DFT-r2SCAN predicts that aluminum at the Σ3 (112)[1-10] symmetric tilt grain boundary in fcc rhodium (on the most open Rh site of the GB, 1 solute/0.71 nm²) (remark: this method missed its lab check) has a segregation energy from a substitutional site in bulk Rh (negative if bound) of 0.14 eV.
RPBE predicts that S at the coincidence interface of Rh(111) with N-terminated wurtzite AlN(000-1) (one solute atom per 0.75 nm², matched at 4:3 surface cells, rotated by 30°, AlN strained by -0.1% and -0.1%) (remark: not checked against measurements; an idealized interface, with no sites tried inside the AlN) has a segregation energy from a substitutional site in bulk Rh (negative if bound) (most stable site) of -1.66 eV.
RPBE predicts that Ta segregant at the O-terminated Rh(111)/SiO2(0001) coincidence interface (SiO2 as α-quartz) (area per solute 0.81 nm², supercell with 13:4 surface cells, rotation angle 13.9°, in-plane strains in SiO2 of -1.5% and -1.5%) (remark: not checked against measurements; an idealized interface, with no sites tried inside the SiO2) has a segregation energy from a substitutional site in bulk Rh (negative if bound) (most stable site) of -1.77 eV.
DFT-r2SCAN gives Cu at the coincidence interface of Rh(111) with β-Si3N4(0001) (substituting on the most open Rh site, one solute atom per 1.56 nm², matched at 25:3 surface cells, rotated by 30°, Si3N4 strained by 2% and 2%) (remark: not checked against measurements; an idealized interface, with no sites tried inside the Si3N4) a segregation energy from a substitutional site in bulk Rh (negative if bound) of -0.51 eV.
DFT-r2SCAN predicts that Cl at the coincidence interface of Rh(111) with Ti-terminated TiN(111) (substituting on the most compressed Rh site, one solute atom per 1.00 nm², matched at 16:13 surface cells, rotated by 13.9°, TiN strained by -0.4% and -0.4%) (remark: not checked against measurements; an idealized interface, with no sites tried inside the TiN) has a segregation energy from a substitutional site in bulk Rh (negative if bound) of -0.51 eV.
DFT-r2SCAN gives Cu at the Rh(111)/bcc Ta(110) coincidence interface (substituting on the most open Rh site, one solute atom per 0.75 nm², matched at 6:5 surface cells, rotated by 19.5°, Ta strained by -0.4% and -2.4%) (remark: not checked against measurements; an idealized interface, with no sites tried inside the Ta) a segregation energy from a substitutional site in bulk Rh (negative if bound) of 0.17 eV.
DFT-r2SCAN predicts that Cl at the coincidence boundary between Rh (111) and Ti (0001) (substitutional Rh site, distance to interface 1.1 Å, area per solute atom 1.00 nm², surface unit cell ratio 16:13, rotation angle 13.9°, Ti strain 1.6% and 1.6%) (remark: not checked against measurements; an idealized interface, with no sites tried inside the Ti; a lower, rearranged form isn't counted) has a segregation energy from a substitutional site in bulk Rh (negative if bound) of -0.84 eV.
RPBE gives phosphorus at the coherent heterophase boundary joining the (111) plane of rhodium to the (0001) plane of ruthenium (1 solute per 0.75 nm², 1:1 surface unit cell match, twist angle 0°, Ru strain -0.6% and -0.6%) (remark: not checked against measurements; an idealized interface, with no sites tried inside the Ru) a segregation energy from a substitutional site in bulk Rh (negative if bound) (most stable site) of -0.03 eV.
RPBE gives phosphorus at the coincidence-lattice interface of rhodium (111) with the tantalum-terminated (0001) face of WC-type TaN (area per solute 1.00 nm², supercell with 16:13 surface cells, rotation angle 13.9°, in-plane strains in TaN of 1.5% and 1.5%) (remark: not checked against measurements; an idealized interface, with no sites tried inside the TaN) a segregation energy from a substitutional site in bulk Rh (negative if bound) (most stable site) of -0.68 eV.
DFT-r2SCAN gives Mo at the Rh(111)/α-Al2O3(0001) coincidence interface with Al-terminated α-Al2O3 (area per solute 0.75 nm², supercell with 3:1 surface cells, rotation angle 30°, in-plane strains in Al2O3 of -2.2% and -2.2%) (remark: not checked against measurements; an idealized interface, with no sites tried inside the Al2O3; the cell's two interfaces act on each other across the thin layer; the host has moments that may be an artifact) a segregation energy from a substitutional site in bulk Rh (negative if bound) (most stable site) of -0.28 eV.